Calculated properties

Gd-doped wurtzite GaN with Gd on 8.33% of cation sites, (0001) film at -3% biaxial strain, one quasi-random Ga44Gd4N48 cell, lowest unconstrained path found for polarization reversal in 48 formula units by LDA (remark: not checked against measurements) => barrier height for polarization switching 108.8 meV per formula unit